Calculated properties

formula	system	functional	remark	absolute indium-115 quadrupolar coupling C_Q averaged over all indium atoms [MHz]	average absolute ¹¹⁵In NQCC (C_Q) across the 3 sites bonded to 5 O atoms [MHz]	average absolute ¹¹⁵In NQCC (C_Q) across the 7 sites bonded to 6 O atoms [MHz]
amorphous indium gallium zinc oxide with an atomic ratio of In:Ga:Zn = 1:4:1	12 In atoms, defect-free, quenched sample 8	LAK on r²SCAN geometries	such values missed their lab check, which had only other elements; a learned potential made the glass	166	170	151